First-principles data

Calculations on the Al-Hf compound Al3Hf (I4/mmm) (TiAl3-type (D0_22), 0.2 at.% Hf-rich) with r2SCAN + dilute-defect thermodynamics (remark: this method missed its lab check on diffusion in compounds; a lower path may exist) yield a basal-plane apparent activation energy for diffusion by the Hf interstitial mechanism at 300 °C, formation plus migration of 2.61 eV.